Crystal  Space group  System  Method  Remark  Result
Al1 Co1  No. 221  tensile axis ∥ [111], all other σij = 0  PBEsol  -  true stress at 1% elongation 3.45 GPa; true stress at 2.5% elongation 8.05 GPa; true stress at 5% elongation 14.3 GPa; true stress at 7.5% elongation 19.2 GPa; true stress at 10% elongation 22.9 GPa; true stress at 12.5% elongation 25.5 GPa
amorphous In-Ga-Zn oxide (In:Ga:Zn = 10:1:1)  -  In atom (bonded to 6 O at 2.09 to 2.44 Å), defect-free, quenched sample 1  HSE06 on r²SCAN geometries  such values missed their lab check, which had only other elements; a learned potential made the glass  C_Q(¹¹⁵In) 276 MHz
oxygen vacancy with incorporated sulfur near the interface between amorphous Al2O3 and the amorphous InGaZnO4 beneath it  -  at a depth of 0.6 Å in amorphous Al2O3 from interface 1  TASK  one site in one model; a metastable level in HSE06; the passivant doesn't stay bonded at the defect; includes a wider rearrangement of the stack; its depth differs with its charge; the same calculation in HSE06 missed its lab check  (+4/+3) charge transition level above the a-InGaZnO4 VBM 1.63 eV
single Cu adatom at an A-type step on Cu(111) with Si in every other edge site  -  -  RPBE  the added element's arrangement is assumed  E(step foot) − E(terrace) -0.590 eV
(2×1)-reconstructed Si(100) surface with each dimer atom capped by one F  -  Cl atom (bonded to Mo; one of 2 alike) of intact adsorbed MoO2Cl2, 0.85 nm⁻² coverage  HSE06 ΔSCF on r²SCAN+rVV10 geometries  not checked against measurements; a bond of the surface opens; less sure, as electrons probably drifted into a level that the hole pulls down  Cl 2p3/2 core-level shift with respect to Mo-bound Cl in gaseous MoO2Cl2 -1.84 eV
near-interfacial V_O in an amorphous Al2O3/InGa3Zn2O8 bilayer, both layers amorphous  -  d = 2.8 Å from interface 2 into a-InGa3Zn2O8, first shell 3 Ga / 1 Zn, EF = EV (a-InGa3Zn2O8), μ ref. O2 molecule  HISS  one site in one model; a lower structure may be missing; not checked against measurements  formation energy, charge state +2 -3.40 eV
bare Ge(001)-2×1  -  band of the Si-H stretch of SiH3 bonded to Si (the lower in wavenumber of 2 such; one mode per cell) at the reacting site after the step Si2H6(g) → Si2H5* + H* (at neighbouring atoms of two dimers in one row (bare Ge and bare Ge)), cell area 2.6 nm²  PBEsol  not checked against measurements; the product may have lower forms; rough, from few k-points  infrared band strength per cell, summed over the two in-plane axes 290 km/mol
cubic In2O3  -  Ir dopant on an In site, Wyckoff 8a site with 6 O neighbours, mean distance 2.18 Å, chemical potentials set to the elemental phases  HSE06  a lower state may be missing; a hybrid suits this metal reservoir poorly; not checked against measurements  midgap formation energy 1.78 eV; energetically most favorable charge state, Fermi level halfway between VBM and CBM 1 e; defect formation energy of the +3 charge state for EF at the valence band edge -0.95 eV; defect formation energy of the +2 charge state for EF at the valence band edge -0.65 eV; defect formation energy of the +1 charge state for EF at the valence band edge 0.47 eV; defect formation energy of the 0 charge state for EF at the valence band edge 2.61 eV
alpha-Al2O3  No. 167  P dopant on an O site, charge 0, spin 1/2, about C2 symmetry, nucleus: Al with 5 O at 1.79 to 2.14 Å and 1 P at 2.24 Å, 2.24 Å from the atom with the most spin, mean of 2 alike  HSE06  the isotropic part lacks core polarization  ²⁷Al Fermi contact coupling A_iso 58.4 MHz; axial hyperfine coupling constant b of ²⁷Al with A∥ = a + 2b 6.41 MHz
an isolated pair of neutral F and S atoms  -  lowest electronic state found, positive if the S end is positive  scalar-relativistic r²SCAN  -  electric dipole moment at an internuclear distance of 1.4 Å -0.47 D
calcium-doped tetragonal HfO2 (space group P42/nmc) with Ca on 3.12% of its cation sites and compensating vacancies on 1.56% of its O sites  -  on a (111) polar-phase template at +1% epitaxial strain, in its own energetically favored orientation, one Hf31CaO63 quasirandom configuration  r²SCAN+rVV10  the tetragonal cell is distorted, and is tetragonal only on average  calculated density 10.258 g/cc; effective IR-active phonon frequency 261 cm⁻¹
dissociative electron capture by RuCl yielding Ru⁻ + Cl in the gas phase  -  -  B2GP-PLYP-D3(BJ)//ωB97X-D3(BJ)  not checked against measurements; includes a large, rough spin-orbit shift; an atom's spin-orbit lowering may be too small  Eth (thermochemical, 0 K) 2.81 eV
non-crystalline InGaZnO4  -  O atom (bonded to 1 In, 1 Ga and 2 Zn; 3.02 Å from the defect) at an O vacancy (charge 0; the missing O was bonded to 1 In and 3 Zn; nearest metals In at 1.6 Å, Zn at 1.8 Å, Zn at 2.2 Å, Zn at 2.6 Å and In at 3.2 Å)  LAK on r²SCAN geometries  such values missed their lab check; a learned potential made the glass; the sign means little, as η is near 1  NQCC C_Q for ¹⁷O 2.43 MHz
bare W(110)  -  reaction Zr(NMe2)4 → Zr(NMe2)3* + NMe2* (Zr(NMe2)4 = tetrakis(dimethylamido)zirconium) at a full inhibitor layer of (dimethylamino)trimethylsilane (bound by SiMe3(NMe2) → SiC5H14N* + ½ H2; 2.0 per nm²), 1.48 nm² cell  r²SCAN+rVV10  other bonds change too; the inhibitors move aside, over an unknown barrier  Zr–N distance between the reacting atoms in the transition state 2.88 Å; N–W distance between the reacting atoms in the transition state 2.42 Å
gas-phase electron-impact dissociative ionization Ga(O2CH) + e⁻ → O2CH⁺ (rearranged) + Ga + 2e⁻  -  -  ωB97M-V//ωB97X-D3(BJ)  not checked against measurements  Eth (thermochemical, 0 K) 12.26 eV
rutile cell of 8 TiO2 formula units in which 1 Al and 1 Ta occupy Ti sites  -  lowest-energy configuration found, (110) film epitaxially strained to RuO2, space group Cm, axes of the ideal rutile cell with a ≤ b  PBEsol  not checked against measurements; for one orientation of the dopants; undoped rutile TiO2 comes out much too soft; includes local shifts around the defects  mean polar off-centring of titanium along the a axis 0.050 Å; b component of the average Ti polar displacement 0.050 Å; average polar displacement of Ti along c 0.074 Å
otherwise H-covered Si(001)-2×1, with one P atom in the nearest like top site that isn't bonded to the site  -  reaction Cl* + H* → HCl(g) (recombinative desorption) at neighbouring atoms of two dimers in one row (Si-Cl and Si-H), no H on P, 2.36 nm² cell  r²SCAN+rVV10  not checked against measurements  E_rxn to fully separated products 3.14 eV; energy of reaction to the adsorbed products (desorption not included) 2.94 eV; product desorption energy 0.20 eV
hydrogenated amorphous silicon nitride (SiN:H) with 20% H (modelled as Si44N62H26)  -  reaction Si-H + NH3 → Si-NH2 + H2 of one molecule with one Si-H bond, at the bond with the lowest transition state found  r²SCAN+rVV10  barely checked against measurements; the glass is a bond-switching model; probably about 0.2 eV too low, to judge by coupled cluster on molecules  reaction barrier measured from the molecule's most stable state beside the bond 1.43 eV
the reaction N2H4* → 2 NH2* on Rh(111) precovered with 7.9 NH per nm²  -  1.01 nm² cell  harmonic transition-state theory on optB88-vdW//rev-vdW-DF2  the same calculation in rev-vdW-DF2 missed its lab check on clean surfaces' barriers; the barrier may be too high, as the path starts above the reactants' lowest state; the layer rearranges into a higher form than its reference, and a lower one may exist; any barrier to entering the layer is left out  log10 of the reactive uptake coefficient at 300 °C, excluding site blocking by the layer -6.5
alpha-quartz SiO2  -  Fe dopant on a Si site, charge 0, spin 2, about C2 symmetry, nucleus: O with 2 Si at 1.61 Å, 3.97 Å from the atom with the most spin, mean of 2 alike  HSE06  -  ¹⁷O principal hyperfine coupling constant (smallest in magnitude) -0.17 MHz; oxygen-17 hyperfine interaction tensor eigenvalue with the middle absolute value -0.31 MHz; ¹⁷O HFC principal value Aii (greatest in magnitude) -0.95 MHz; core spin-polarisation contribution to A_iso(¹⁷O) 0.01 MHz
single Ga_Al defect 1.1 Å beneath the Al-terminated Al3Ti(110) surface  -  -  rev-vdW-DF2  -  Ga height above the topmost atoms of the clean surface -0.99 Å; deviation of the gallium atom from the regular lattice position 0.12 Å; nearest Ga–Ti separation 2.70 Å; nearest Ga–Al separation 2.75 Å; net charge on gallium (Bader partitioning) -0.82 e; max. host atom displacement 0.03 Å
gas-phase reaction Zr(iPr)Cl3 → ZrCl3 + iPr  -  -  a collision-limit estimate on ωB97M-V//PBE0-D3(BJ)  not checked against measurements  upper bound on log10(k∞/s⁻¹) at 200 °C -9.5; upper bound on log10(k∞/s⁻¹) at 300 °C -4.5; upper bound on log10(k∞/s⁻¹) at 400 °C -1.1
Al1 Ti1  No. 123  F interstitial, HF/H2 atmosphere at 1 bar per gas, in the absence of compound formation  r²SCAN  not checked against measurements; run without spin, though r2SCAN would give the crystal moments  log10 of the equilibrium concentration of dissolved F in atoms per host atom at 100 °C -14.2; log10 of the equilibrium concentration of dissolved F in atoms per host atom at 400 °C -10.0; log10 of the equilibrium concentration of dissolved F in atoms per host atom at 800 °C -7.9
gas-phase dissociation CuH(vtms) → CuH + SiMe3(vinyl)  -  vtms: vinyltrimethylsilane  r²SCAN-D4//ωB97X-D3(BJ)  not checked against measurements  energy required to break the bond at T = 0 K 1.54 eV
a-In–Ga–Zn–O with cation ratio In:Ga:Zn = 1:2:1  -  O atom (bonded to 1 Ga and 3 Zn at 1.91 to 2.10 Å), quenched, defect-free, sample ID 2  HSE06 on r²SCAN geometries  such values missed their lab check; a learned potential made the glass  NQCC C_Q for ¹⁷O -4.07 MHz
Ca-doped polar orthorhombic Hf0.5Zr0.5O2 (Pca2₁) with Ca on 6.25% of cation sites and charge-compensating vacancies on 3.12% of O sites  -  (111) layer biaxially strained by +2%, one Hf15Zr15Ca2O62 quasirandom cell, no configurational averaging  r²SCAN  not checked against measurements  one third of the trace of the static dielectric tensor at fixed strain 27.0; εzz^S (static, z along the film normal) 26.7; average ion-clamped dielectric constant ε∞ 4.72; static relative permittivity εr along the long axis a at constant strain 22.3; clamped static relative permittivity along b 27.8; static dielectric constant along the polar c axis at fixed strain 31.0
indium zinc oxide (amorphous, 2 In per 1 Zn)  -  random atom, non-defective  HSE06 ΔSCF on r²SCAN geometries  not checked against measurements; a learned potential made the glass  site-averaged Zn 2p CLS (4 sites, site BE minus mean Zn BE in the defect-free film) -0.35 eV; Zn 2p core-level shift (CLS) from the mean Zn 2p BE of the defect-free film, minimum across 4 sites -0.56 eV; highest Zn 2p core-level shift among 4 sites, relative to the mean Zn 2p binding energy of the defect-free film -0.08 eV; 1σ spread of the Zn 2p core-level binding-energy shift over 4 sites 0.22 eV
gas-phase dissociation SeMe(SiH3)⁺ → SeMe + SiH3⁺  -  -  ωB97M-V//ωB97X-D3(BJ)  not checked against measurements  D(0 K) 2.59 eV
antipolar o-Hf0.5Zr0.5O2 (Pbca) with 12.5% B cation substitution compensated by 3.12% vacancies on the O sublattice  -  zero external stress, random alloy modelled by one Hf14Zr14B4O62 SQS  r²SCAN  not checked against measurements  min(apc, bpc, cpc) 5.036 Å; pseudocubic lattice parameter bpc, with apc ≤ bpc ≤ cpc 5.105 Å; longest pseudocubic lattice constant 5.216 Å
HfCl4 adsorbate on a clean TiC(100) substrate  -  molecularly adsorbed at 0.82 per nm²  r²SCAN+rVV10  -  total Bader charge summed over the adsorbate atoms, net of nuclear charge -0.47 e; Δφ upon adsorption 0.53 eV
gas-to-solid reaction forming one TiSi2(s) from TiF4(g) and 4 SiH4(g), with 2 SiF2(g) and 8 H2(g) as by-products  -  -  CCSD(T) with measured sublimation enthalpies and rev-vdW-DF2's formation energy of the solid  -  reaction enthalpy at 298 K 0.62 eV
monoclinic HfO2  No. 14  Ni dopant on a Hf site, charge 0, spin 1, about C1 symmetry, nucleus: Ni with 6 O at 1.86 to 2.18 Å, part of the defect and with the most spin  PBEsol on HSE06 geometries  not checked against measurements; the ground state is unsure; not a gapped ground state in this method  eQV_zz/h for ⁶¹Ni -24.3 MHz